Computed values

formula  space group  theory  result
Sc2YCaSe4  P2/m, monoclinic  r²SCAN  electrons per atom (filled shells, Y 4d) 2.2; electrons per atom (filled shells, Sc 3d) 1.9; band centre from the Fermi level (filled shells, Sc 3d) -3.13 eV; electrons per atom (filled shells, Se 4p) 4.9; band centre from the Fermi level (filled shells, Se 4p) -5.08 eV
PtPd2Rh  P4/mmm, tetragonal  r²SCAN  electrons per atom (filled shells, Rh 4d) 8.2; band centre from the Fermi level (filled shells, Rh 4d) -2.42 eV; electrons per atom (filled shells, Pd 4d) 9.2; band centre from the Fermi level (filled shells, Pd 4d) -3.00 eV; electrons per atom (filled shells, Pt 5d) 8.9; band centre from the Fermi level (filled shells, Pt 5d) -3.27 eV
Ga2CaBa2P4  C2/m, monoclinic  r2SCAN+rVV10  electrons per atom (filled shells, Ba 5p) 6.0; band centre from the valence band top (filled shells, Ba 5p) -13.44 eV; electrons per atom (filled shells, Ga 4s) 1.0; band centre from the valence band top (filled shells, Ga 4s) -7.39 eV; electrons per atom (filled shells, Ga 4p) 1.9; electrons per atom (filled shells, P 3p) 4.4
Zr3C2O  C2/m, monoclinic  r²SCAN  electrons per atom (filled shells, Zr 4d) 2.7; band centre from the Fermi level (filled shells, Zr 4d) -3.88 eV; electrons per atom (filled shells, C 2p) 3.3; band centre from the Fermi level (filled shells, C 2p) -3.48 eV; electrons per atom (filled shells, O 2p) 5.0; band centre from the Fermi level (filled shells, O 2p) -6.44 eV
InV6Ge  Pm-3, cubic  r²SCAN  electrons per atom (filled shells, Ge 4s) 1.4; band centre from the Fermi level (filled shells, Ge 4s) -9.47 eV; electrons per atom (filled shells, Ge 4p) 3.3; band centre from the Fermi level (filled shells, Ge 4p) -3.51 eV
Zn2Au4MgLa  R-3m, rhombohedral  r²SCAN  electrons per atom (filled shells, La 5d) 2.3; band centre from the Fermi level (filled shells, La 5d) -2.48 eV; electrons per atom (filled shells, La 4f) 0.2; band centre from the Fermi level (filled shells, La 4f) -2.24 eV; electrons per atom (filled shells, Au 5d) 9.7; band centre from the Fermi level (filled shells, Au 5d) -4.92 eV
SnAu6Pd  Amm2, orthorhombic  r²SCAN  electrons per atom (filled shells, Pd 4d) 9.5; band centre from the Fermi level (filled shells, Pd 4d) -2.45 eV; electrons per atom (filled shells, Au 5d) 9.7; band centre from the Fermi level (filled shells, Au 5d) -4.44 eV; electrons per atom (filled shells, Sn 5s) 1.6; band centre from the Fermi level (filled shells, Sn 5s) -7.60 eV
BiCaO2At  I4mm, tetragonal  r²SCAN  electrons per atom (filled shells, Bi 6s) 1.7; band centre from the valence band top (filled shells, Bi 6s) -9.04 eV; electrons per atom (filled shells, Bi 6p) 1.5; band centre from the valence band top (filled shells, Bi 6p) -3.86 eV; electrons per atom (filled shells, O 2p) 5.1; band centre from the valence band top (filled shells, O 2p) -2.75 eV
CoCdLa2O6  R-3, rhombohedral  r2SCAN+U  electrons per atom (filled shells, La 5d) 1.2; band centre from the valence band top (filled shells, La 5d) -2.41 eV; electrons per atom (filled shells, La 4f) 0.2; band centre from the valence band top (filled shells, La 4f) -1.61 eV; electrons per atom (filled shells, Cd 4d) 9.9; band centre from the valence band top (filled shells, Cd 4d) -6.71 eV
CsSb2Br7  P-1  r2SCAN+rVV10  electrons per atom (filled shells, Cs 5p) 6.0; band centre from the valence band top (filled shells, Cs 5p) -6.97 eV; electrons per atom (filled shells, Sb 5s) 1.9; band centre from the valence band top (filled shells, Sb 5s) -7.48 eV; electrons per atom (filled shells, Sb 5p) 2.2; electrons per atom (filled shells, Br 4p) 5.4
Zn10Ni2Ca  Fmmm, orthorhombic  r²SCAN  electrons per atom (filled shells, Ni 3d) 9.1; band centre from the Fermi level (filled shells, Ni 3d) -1.82 eV; electrons per atom (filled shells, Zn 3d) 10; band centre from the Fermi level (filled shells, Zn 3d) -7.66 eV
PdLaCaSi3  Fmmm, orthorhombic  r²SCAN  electrons per atom (filled shells, Si 3p) 3.1; band centre from the Fermi level (filled shells, Si 3p) -2.99 eV